Simulation summary

Calculations on La<sub>3</sub>Co<sub>3</sub>Ni<sub>3</sub>As<sub>5</sub>P (space group Cmme) (small pair separation) with DFT-r2SCAN yield a density of states within about 0.4 eV of the Fermi level of 0.555 states/eV per atom and an interaction energy of the pair (negative for attraction) of -0.070 eV.

Calculations on a sheet of BiSeBr with sX-LDA yield a computed widest gap near the Fermi level of 1.951 eV and a computed gap between filled and empty levels of 1.951 eV.

Calculations on neutral As on the P site (site 1 of 2) in Al<sub>3</sub>BP<sub>2</sub>As<sub>2</sub> (space group R3m) (32-atom host supercell, chemical potentials taken from the elemental phases) with GAM (remark: doubtful: it includes the strain energy of another functional's geometry) yield a formation energy of 0.58 eV.

With DFT-r2SCAN, we obtain for the Zr<sub>6</sub>GaBi<sub>2</sub>(10-10) surface (space group P-62m) (19.9 Å thick film) a surface energy of 1.45 J/m².

Calculations on the CaPdAs<sub>2</sub>(001) surface (space group Cmcm) (6.9 Å thick film) with optB88-vdW yield a work function of 4.29 eV.

Calculations on Mo replacing Pt (next to 5 Se and 1 Te) in Ti<sub>2</sub>Pt<sub>2</sub>Se<sub>7</sub>Te (space group Pm) (1/4 substitution) with r²SCAN+rVV10 yield a density of states within about 0.4 eV of the Fermi level of 0.429 states/eV per atom.

With DFT-PBEsol, we obtain for Hg replacing In (10-fold site) in Zn<sub>2</sub>In<sub>3</sub> (space group P6<sub>3</sub>/mmc) (1/18 substitution) a density of states within about 0.4 eV of the Fermi level of 0.370 states/eV per atom.

With PET-OMat-S (machine-learned potential), we obtain for the Nb<sub>3</sub>N(100) surface (space group Pnma) (8.2 Å thick film) a surface energy of 2.10 J/m².